Computed values

With r2SCAN, we obtain for a Ga atom (neighbours O at 1.85, 1.88, 1.90 and 1.96 Å; nearest metal Ga at 2.99 Å; 3.76 Å from the defect) at an O vacancy (charge +1; the missing O was bonded to 3 Ga; nearest metals Ga at 1.7 Å, Ga at 1.7 Å, Ga at 1.8 Å, Ga at 3.7 Å and Ga at 3.7 Å) in amorphous Ga2O3 (remark: a learned potential made the glass; this form is never the stable one in HSE06) a local s spin magnetization inside the PAW sphere of 0.006 electrons, a p component of the local spin magnetization in the PAW sphere of 0.005 electrons and a d spin density integrated over the atom's PAW sphere of 0.001 electrons.
With r²SCAN+rVV10, we obtain for the reaction MoF6 → MoF5* + F* at a full inhibitor layer of bis(dimethylamino)dimethylsilane (bound by SiMe2(NMe2)2 + H* → SiC4H12N* + C2H7N; 2.1 per nm²) on a-SiO2 with an OH site density of 4.1 sites/nm² (1.45 nm² of surface per supercell) (remark: not checked against measurements; a product has no bond to the surface, and might desorb; one patch of a glass that a learned potential made; the slab has a lower form) a reaction energy from the separated reactants to the adsorbed products of -0.81 eV.
With r²SCAN+rVV10, we obtain for the (11-20) 180° domain wall in wurtzite AlP (armchair inversion domain boundary, -3% biaxial strain perpendicular to the c axis) a ⟨d(Al)⟩ in the domain interior of 2.335 Å, an avg. Al bond length, DW region of 2.325 Å and an average Al bond length in the activated state for wall propagation of 2.316 Å.
With PBEsol, we obtain for one Ag atom adsorbed on Si(111) with each topmost Si atom capped by a single H (no chemical reaction with the support) (remark: the same calculation in r2SCAN+rVV10 missed its lab check) an adatom binding energy Eb, free-atom reference (positive = bound) of 0.93 eV.
Calculations on rhombohedral Cu4BaAs2 [R-3m, rhombohedral] (r2SCAN-optimized geometry) with LAK + Boltzmann transport with a constant relaxation time (remark: the same calculation in r2SCAN missed its lab check on Hall coefficients for a constant mean free path) yield a low-field ordinary Hall constant at 295 K for a field applied along the a direction (positive if hole-like) of -12.0 ×10⁻¹⁰ m³/C, an ordinary weak-field Hall coefficient at 295 K with the field along the c axis (negative for electron-like carriers) of 5.04 ×10⁻¹⁰ m³/C and an ordinary ⟨RH⟩ (295 K, B → 0, orientation average) of -6.35 ×10⁻¹⁰ m³/C.
With ωB97X-D3(BJ), we obtain for gaseous SnCl2(NMe2)2⁻ (doublet, anion of: dichlorobis(dimethylamido)tin) a Hirshfeld atomic charge of Sn of 0.41 e, a partial charge per Cl atom (Hirshfeld) of -0.40 e, a Hirshfeld charge q(NMe2) of each dimethylamido ligand of -0.31 e, a Hirshfeld spin population on the Sn atom of 0.49, a spin population (Hirshfeld) of each chlorine atom of 0.16 and a Hirshfeld spin population summed over the atoms of each NMe2 ligand of 0.09.
With RPBE on rescaled PBEsol geometries, we obtain for the step along [1-10] on the (110) surface of Cu [Fm-3m] (unreconstructed, one layer high, from the vicinal (5 5 -1) surface with terraces 8.9 Å wide) (remark: the same calculation in r2SCAN+rVV10 missed its lab check) a step energy per repeat unit along the edge of -1 meV and a formation energy per unit length of step edge of -0.2 meV/Å.
With r²SCAN+rVV10//rev-vdW-DF2, we obtain for adsorbed CH3C(CH)C(CH2)CH3 on Ru(10-15) (remark: the same calculation in rev-vdW-DF2 missed its lab check) a formation energy w.r.t. CH4(g) + H2(g) of 3.78 eV.